phonons alone in PBEsol, with the spins held in order, at 300 K predicts that trigonal Co8Pt (P-31m) has a phonon-limited electrical resistivity at 300 K of 3.18 uOhm cm and an electron mean free path due to electron-phonon scattering at 300 K of 50.2 nm. phonons alone in r²SCAN, at 300 K gives hexagonal Ti4ZnC3 (P6_3/mmc) (spin-orbit: if heavy) a phonon-limited electrical resistivity at 300 K of 23.44 uOhm cm and a r2SCAN electron mean free path at 300 K, including any spin-orbit correction of 10.7 nm. phonons alone in r²SCAN, at 300 K gives trigonal Mg4GaB4N (P-3m1) (spin-orbit: if heavy) a phonon-limited electrical resistivity at 300 K of 39.43 uOhm cm and a r2SCAN electron mean free path at 300 K, including any spin-orbit correction of 4.0 nm. phonons alone in r²SCAN, at 300 K gives cubic K3AgMo4O12 (Im-3m) (spin-orbit: if heavy) a phonon-limited electrical resistivity at 300 K of 9.89 uOhm cm and a r2SCAN electron mean free path at 300 K, including any spin-orbit correction of 15.2 nm. phonons alone in r²SCAN, at 300 K predicts that rhombohedral ScZrN2 (R-3m) (spin-orbit: if heavy) has a phonon-limited electrical resistivity at 300 K of 13.28 uOhm cm and a r2SCAN electron mean free path at 300 K, including any spin-orbit correction of 8.1 nm. phonons alone in r²SCAN, at 300 K predicts that La3S4 (Cmmm) (spin-orbit: if heavy) has a phonon-limited electrical resistivity at 300 K of 45.35 uOhm cm and a r2SCAN electron mean free path at 300 K, including any spin-orbit correction of 7.4 nm. When La3S4 (cubic, I-43d) is measured, the resistivity is 350 μΩ cm (300 K). phonons alone in PBEsol, with the spins held in order, at 300 K gives tetragonal Co6Ni8CuGa (I4/mmm) a phonon-limited electrical resistivity at 300 K of 3.88 uOhm cm and an electron mean free path due to electron-phonon scattering at 300 K of 38.8 nm. phonons alone in r²SCAN, at 300 K predicts that cubic PdBe5 (F-43m) (spin-orbit: if heavy) has a phonon-limited electrical resistivity at 300 K of 23.68 uOhm cm and a r2SCAN electron mean free path at 300 K, including any spin-orbit correction of 13.0 nm. phonons alone in r²SCAN, at 300 K predicts that rhombohedral Y2AsSe (R-3m) (spin-orbit: if heavy) has a phonon-limited electrical resistivity at 300 K of 18.25 uOhm cm and a r2SCAN electron mean free path at 300 K, including any spin-orbit correction of 9.6 nm. phonons alone in PBEsol, with the spins held in order, at 300 K predicts that spinel CuCr2Te4 has a phonon-limited electrical resistivity at 300 K of 59.03 uOhm cm and an electron mean free path due to electron-phonon scattering at 300 K of 15.8 nm. phonons alone in PBEsol, with the spins held in order, at 300 K predicts that tetragonal Fe2NiPd (P4/mmm) has a phonon-limited electrical resistivity at 300 K of 2.30 uOhm cm and an electron mean free path due to electron-phonon scattering at 300 K of 62.8 nm. phonons alone in PBEsol, with the spins held in order, at 300 K gives cubic Ni7Pd (Fm-3m) a phonon-limited electrical resistivity at 300 K of 2.09 uOhm cm and an electron mean free path due to electron-phonon scattering at 300 K of 60.8 nm. phonons alone in r²SCAN, at 300 K predicts that cubic Ni4Al3Ge (Im-3m) (spin-orbit: if heavy) has a phonon-limited electrical resistivity at 300 K of 8.29 uOhm cm and a r2SCAN electron mean free path at 300 K, including any spin-orbit correction of 14.1 nm. phonons alone in r²SCAN, at 300 K predicts that cubic ordered Mg0.5Cd0.5Ag3 (Fm-3m) (spin-orbit: if heavy) has a phonon-limited electrical resistivity at 300 K of 3.37 uOhm cm and a r2SCAN electron mean free path at 300 K, including any spin-orbit correction of 32.5 nm. phonons alone in r²SCAN, at 300 K gives Sc3AsSe2 (R-3m) (spin-orbit: if heavy) a phonon-limited electrical resistivity at 300 K of 26.81 uOhm cm and a r2SCAN electron mean free path at 300 K, including any spin-orbit correction of 7.3 nm. phonons alone in r²SCAN, at 300 K gives hexagonal ordered Ba0.5Sr0.5Ag2 (P6/mmm) (spin-orbit: if heavy) a phonon-limited electrical resistivity at 300 K of 15.73 uOhm cm and a r2SCAN electron mean free path at 300 K, including any spin-orbit correction of 13.7 nm. the Boltzmann equation for a metal (on r²SCAN's electron-phonon coupling, with PBEsol's spin-orbit correction) predicts that α-Ta5Si3 (I4/mcm) (spin-orbit: if heavy) has a phonon-limited electrical resistivity at 300 K of 32.25 uOhm cm, a ρph(300 K) along the best-conducting direction (r2SCAN, SOC-corrected where applicable) of 31.66 uOhm cm, a ρ_max/ρ_min over directions (r2SCAN, SOC-corrected where applicable) of 1.06, a r2SCAN electron mean free path at 300 K, including any spin-orbit correction of 6.0 nm, an electron Drude lifetime τD at T = 300 K from r2SCAN, with spin–orbit correction if any of 11.6 fs and a 300 K resistivity of 8-nm-wide square nanowires from r2SCAN, corrected for spin-orbit interaction where applicable of 53.5 uOhm cm. When Ta5Si3 (I4/mcm) is measured, the resistivity is 108 μΩ cm. phonons alone in r²SCAN, at 300 K gives tetragonal Sc2AsSe (I4_1/amd) (spin-orbit: if heavy) a phonon-limited electrical resistivity at 300 K of 20.28 uOhm cm and a r2SCAN electron mean free path at 300 K, including any spin-orbit correction of 8.2 nm. phonons alone in PBEsol, with the spins held in order, at 300 K gives trigonal FeCo3AlSi (P3m1) a phonon-limited electrical resistivity at 300 K of 10.92 uOhm cm and an electron mean free path due to electron-phonon scattering at 300 K of 13.2 nm. phonons alone in PBEsol, with the spins held in order, at 300 K predicts that C15 ZrFe2 (Fd-3m) has a phonon-limited electrical resistivity at 300 K of 25.84 uOhm cm and an electron mean free path due to electron-phonon scattering at 300 K of 5.8 nm. the Boltzmann equation for a metal (on r²SCAN's electron-phonon coupling, with PBEsol's spin-orbit correction) gives hexagonal Hf5CuSb3 (P6_3/mcm) (spin-orbit: if heavy) a phonon-limited electrical resistivity at 300 K of 54.21 uOhm cm, a ρph(300 K) along the best-conducting direction (r2SCAN, SOC-corrected where applicable) of 28.64 uOhm cm, a ρ_max/ρ_min over directions (r2SCAN, SOC-corrected where applicable) of 3.42, an electron MFP at 300 K of 4.9 nm, an electron Drude lifetime τD at T = 300 K from r2SCAN, with spin–orbit correction if any of 11.3 fs and a 300 K resistivity of 8-nm-wide square nanowires from r2SCAN, corrected for spin-orbit interaction where applicable of 38.9 uOhm cm. the Boltzmann equation for a metal (on r²SCAN's electron-phonon coupling, with PBEsol's spin-orbit correction) predicts that cubic LiPtTe (F-43m) (spin-orbit: if heavy) has a phonon-limited electrical resistivity at 300 K of 22.62 uOhm cm, a ρph(300 K) along the best-conducting direction (r2SCAN, SOC-corrected where applicable) of 22.62 uOhm cm, a ρ_max/ρ_min over directions (r2SCAN, SOC-corrected where applicable) of 1.00, a r2SCAN electron mean free path at 300 K, including any spin-orbit correction of 5.8 nm, an electron Drude lifetime τD at T = 300 K from r2SCAN, with spin–orbit correction if any of 7.2 fs and a 300 K resistivity of 8-nm-wide square nanowires from r2SCAN, corrected for spin-orbit interaction where applicable of 34.7 uOhm cm. phonons alone in r²SCAN, at 300 K gives cubic LiMg2Ga (Fm-3m) (spin-orbit: if heavy) a phonon-limited electrical resistivity at 300 K of 26.31 uOhm cm and a r2SCAN electron mean free path at 300 K, including any spin-orbit correction of 10.7 nm. phonons alone in PBEsol, with the spins held in order, at 300 K predicts that orthorhombic CoNi (Pmma) has a phonon-limited electrical resistivity at 300 K of 2.21 uOhm cm and an electron mean free path due to electron-phonon scattering at 300 K of 61.7 nm. Experimentally, CoNi (Fm-3m) has a resistivity of 24 μΩ cm (298 K).